Calculated properties

We ran optB88-vdW//rev-vdW-DF2 on Ru(CH3)Cp(CO)2 adsorbed on Ru(0001) precovered with 6.3 CH3 per nm² (supercell area of 1.59 nm²) (remark: the same calculation in rev-vdW-DF2 missed its lab check on clean surfaces; the layer rearranges into a higher form than its reference, and a lower one may exist; it may split as it lands; the search may have missed a lower arrangement of the layer) and found that its change in adsorbate binding energy from the clean surface (positive = weakened, negative = strengthened) is 1.26 eV.